Computed values

| compound | symmetry | case | functional | remark | resistivity at 300 K [μΩ cm] | measured |
|---|---|---|---|---|---|---|
| NbWAl6 | Cmmm | - | DFT-PBEsol | - | 68.4 | - |
| famatinite (Cu$_{3}$S$_{4}$Sb) | - | - | DFT-PBEsol | doubtful | 77.4 | - |
| AlTiCN | R3m | - | DFT-PBEsol | doubtful | 91.4 | - |
| Ta$_{3}$W | P4/mmm, No. 123 | - | DFT-PBEsol | - | 10.2 | - |
| C$_{3}$TaW$_{2}$ | P$\bar{6}$m2, No. 187 | - | DFT-PBEsol | - | 24.0 | - |
| B2 AgMg | Pm$\bar{3}$m, No. 221 | P = 15 GPa | DFT-PBEsol | - | 2.5 | AgMg (Pm-3m) at ambient pressure: resistivity 4.873 μΩ cm |
| L12 HfAl3 | Pm-3m | - | DFT-r2SCAN | - | 8.2 | HfAl3 (I4/mmm): resistivity 16.8 μΩ cm (293 K) |
| MoP$_{3}$TaV | P$\bar{6}$, No. 174 | - | DFT-PBEsol | - | 20.1 | - |